## zirconium silicon sulfide (ZrSiS) (P4/nmm)
DFT-LDA results
formation energy: -1.43 eV/atom

## SnGeSb₂Te₅ (Cm)
DFT (PBEsol) results
formation energy: -0.10 eV/atom